First-principles data

With PET-OMAD-S (machine-learned potential), we obtain for Ni7RhAl8 (space group I4/mmm, no. 139) (close pair) a pair association energy (negative favors association) of -0.041 eV.
With hybrid DFT (HSE06), we obtain for Zr8Zn7Cu (space group Cmmm, no. 65) (middle pair) (remark: doubtful: it includes the strain energy of another functional's geometry) a pair association energy (negative favors association) of 0.085 eV.
Calculations on Hg7BiO8 (space group Cm, no. 8) (close pair) with r2SCAN+D3(BJ) (remark: doubtful) yield a pair association energy (negative favors association) of -0.739 eV.
With DFT-LDA, we obtain for Mg7PdC4 (space group Fd-3m) (far pair) (remark: doubtful: it includes the strain energy of another functional's geometry) a pair association energy (negative favors association) of -0.908 eV.
With hybrid DFT (HSE06), we obtain for Sr4Pd6Cu2SnSb7 (space group Imm2, no. 44) (far pair) (remark: doubtful: it includes the strain energy of another functional's geometry) a pair association energy (negative favors association) of -0.053 eV.
With hybrid DFT (HSE06), we obtain for Mn3Ir2Pt10Ga (space group Pmm2, no. 25) (close pair) (remark: doubtful: it includes the strain energy of another functional's geometry) a pair association energy (negative favors association) of -0.107 eV.
With DFT (r2SCAN), we obtain for Zr13Re2Te12 (space group Cm, no. 8) (far pair) (remark: doubtful) a pair association energy (negative favors association) of 0.964 eV.
Calculations on Au9Cu8Ag (space group Cm, no. 8) (far pair) with MACE-MPA-0 (machine-learned potential) (remark: doubtful: the cell, or its vacuum, may be too small for this result) yield a pair association energy (negative favors association) of 0.084 eV.